Computed values

aqueous half-reaction [VO2F2]⁻ + H2O + e⁻ ⇌ [VOF2(OH)2]²⁻; r2SCAN-D4/SMD//B3LYP-D4 with 12 explicit outer waters (remark: the method's mean absolute error on like measurements is 0.30 V); standard reduction potential on the SHE scale -0.02 V
tungsten carbide W2C in P-31m, rhenium interstitial defect (Re(i)); r²SCAN; q_Bader(Re) 0.17 e; Re magnetic moment 0 μ_B; trace of the relaxation volume tensor 16.1 Å³; d_min(Re-C) 2.14 angstrom; d_min(Re-W) 2.38 angstrom
amorphous HfO2 film on amorphous InGaZnO4, Ga atom (bonded to 4 O at 1.93 to 2.12 Å; 1.5 Å from the defect's centre; 1.8 Å into the amorphous InGaZnO4 from the interface) at an O vacancy (charge 0; 0.9 Å into the amorphous InGaZnO4 from the interface) in a stack; PBEsol ΔSCF on HSE06 geometries (remark: atoms' shifts narrowly missed their lab check; one small model of the interface); change in the same atom's Ga 2p binding energy on introducing the defect -0.34 eV; initial-state Ga 2p binding energy shift relative to the same atom in the defect-free structure 0.45 eV; core-hole screening contribution to the Ga 2p shift with respect to the same atom in the absence of the defect -0.79 eV
CHCHCHCHCHCH adsorbed on Rh(100); r2SCAN+rVV10//rev-vdW-DF2 (remark: the same calculation in rev-vdW-DF2 missed its lab check); formation energy (reference species: CH4(g), H2(g)) 4.64 eV